hexagonal ZrCoC (P-62m), C_i^{0}, 27-atom supercell, elemental reference states by HSE06 (remark: doubtful: it includes the strain energy of another functional's geometry) => formation energy 1.4 eV
triclinic CoAl3 (P-1), V_Al^{0} (site 5 of 7), 32-atom cell, Co-rich growth conditions by PET-OMat-S (machine-learned potential) => formation energy 0.6 eV
orthorhombic SrPb3Te4 (Cmmm), V_Te^{0} (next to 5 Pb and 1 Sr), 32-atom supercell, elemental reference states by r²SCAN+rVV10 (remark: doubtful: it includes the strain energy of another functional's geometry) => formation energy 2.9 eV
CsCl-type YAl, Al_Y^{0}, 32-atom cell, Al-rich growth conditions by PBEsol => formation energy 0.2 eV
IrPd3Al4 (R3), neutral Ir vacancy, 32-atom cell, from the pure elements by HSE06 (remark: doubtful: it includes the strain energy of another functional's geometry) => formation energy 2.6 eV
triclinic Nb10Ga3Sn3 (P1), V_Nb^{0} (next to 1 Ga, 2 Nb and 3 Sn), 32-atom supercell, elemental reference states by PET-MAD-S 1.6 (machine-learned potential) => formation energy 2.0 eV
tetragonal La2Ir4CuSi3 (P-4m2), V_Si^{0} (4-fold site), 30-atom supercell, elemental reference states by PBEsol => formation energy 2.6 eV
orthorhombic TaTi3C4 (Cmmm), C_i^{0}, 32-atom supercell, elemental reference states by r2SCAN => formation energy 4.3 eV
orthorhombic Ca4NBiSe (Cmcm), Bi_Se^{0}, 28-atom supercell, elemental reference states by PET-MAD-S 1.6+D3(BJ) (machine-learned potential) => formation energy 2.2 eV
orthorhombic Nb2MoReSe8 (Pmm2), Re_Nb^{0} (site 2 of 2), 24-atom supercell, elemental reference states by HSE06 (remark: doubtful: it includes the strain energy of another functional's geometry) => formation energy 1.1 eV
trigonal Au4In3Sn2Sb (P3m1), V_Sn^{0} (4-fold site), 30-atom supercell, elemental reference states by optB88-vdW (remark: doubtful: it includes the strain energy of another functional's geometry) => formation energy 0.7 eV
monoclinic Sr4Au5Ge3 (Cm), V_Au^{0} (site 1 of 5), 36-atom supercell, elemental reference states by PBEsol => formation energy 1.3 eV